Formula, Case, Functional, Remark, Specific resistance of the spin-up channel [fΩ m²], Spin-down resistance-area product [fΩ m²]
manganese replacing aluminum at a Σ9 (221)/[1-10] symmetrical tilt grain boundary in RuAl with the CsCl structure, solute coverage of 1.25 nm⁻², r²SCAN + Landauer transport, this method missed its lab check on pure metals' clean boundaries; the solute hardly binds there; the solute's site lies off the boundary plane; what a magnetic solute adds depends strongly on the functional; may not be converged, 1.92, 1.92
Co at the Σ5 (310)[001] symmetric tilt grain boundary in fcc Ir, "substituting for Ir, 4.28 solute atoms per nm²", LDA + Landauer transport, the same calculation in r2SCAN missed its lab check on pure metals' clean boundaries; the solute hardly binds there; the solute's site lies off the boundary plane; the functionals differ widely on the added resistance; what a magnetic solute adds depends strongly on the functional; may not be converged, 1.42, 1.39
cobalt at the Σ17 (410)[001] symmetric tilt grain boundary in fcc copper, "occupying Cu lattice sites, 1.26 solutes per nm²", LDA + Landauer transport, the same calculation in r2SCAN missed its lab check on pure metals' clean boundaries; the functionals differ widely on the added resistance; what a magnetic solute adds depends strongly on the functional; may not be converged, 0.270, 0.724